First-principles data

crystal & case & method & remark & ²⁵Mg NQCC [MHz] & quadrupole asymmetry parameter & spin density integrated over the atom's Voronoi cell [electrons] & PAW-sphere s spin population of the atom [electrons] & spin-up minus spin-down p occupation in the atom's PAW sphere [electrons] \\
\hline
rutile TiO2 & (Mg_{Ti} + v_{O}) complex, charge +1, spin 1/2, about C1 symmetry, nucleus: Mg with 5 O at 1.95 to 2.02 Å, part of the defect, 2.0 Å from the atom with the most spin & HSE06 & this charge is never the stable one & 11.1 & 0.16 & -0.005 & -0.001 & -0.002 \\